AlInAs₂ (100) [P4̄m2] [zincblende (110)] covered by Co (101̄0) [P6₃/mmc], coincidence cell 2 by r2SCAN+rVV10 (remark: this method failed a lab check: work of separation) -> interfacial work of separation 2.10 J m⁻²
ZnS (110) [F4̄3m] with a Mo₃Si (110) [Pm3̄n] overlayer by r2SCAN+rVV10 with HSE06 band edges (remark: this method failed a lab check: a barrier's change between two metals on one substrate) -> Schottky barrier height for electrons 1.46 eV, Schottky barrier height for holes 1.95 eV
GaSe (0001) [P6̄m2] with a RuAl (111) [Pm3̄m] overlayer by r2SCAN+rVV10 with HSE06 band edges (remark: this method failed a lab check: a barrier's change between two metals on one substrate) -> Schottky barrier height for electrons 0.674 eV, Schottky barrier height for holes 1.11 eV
Fm-3m Al(100) on P21/m TaS3(10-1) by r2SCAN+rVV10 -> interfacial work of separation 0.651 J m⁻², minimum interfacial distance 2.24 Å, contact potential difference Φ(Al) − Φ(TaS₃) -0.579 eV
Al (110) [Fm3̄m] covered by Fe₃Si (110) [Fm3̄m] by r2SCAN+rVV10 -> interfacial work of separation 3.14 J m⁻², minimum interfacial distance 2.42 Å, contact potential difference Φ(Fe₃Si) − Φ(Al) 0.609 eV
P63mc AlN(11-20) on F-43m ZnS(110) by r2SCAN+rVV10 with HSE06 band edges -> VBM of AlN relative to ZnS -0.700 eV, CBM of AlN relative to ZnS 1.54 eV
a-Ti₀.₈La₀.₂O₁.₆₃N₀.₁₈ deposited on 4H-SiC by dielectric-dependent PBE0 (remark: a learned potential made the glass) -> calculated insulator band gap 3.95 eV
P4/mmm FePt(101) on Fm-3m Rb2S(111) by r2SCAN+rVV10 with HSE06 band edges (remark: this method failed a lab check: a barrier's change between two metals on one substrate) -> Schottky barrier height for electrons 0.244 eV, Schottky barrier height for holes 2.72 eV